Computed values

Calculations on Ca4LaO(BO3)3 in Cm (site: Ca1) with r2SCAN+U, at the excited state's structure yield a Eu²⁺ 5d electron binding energy relative to the conduction band edge of 0.94 eV.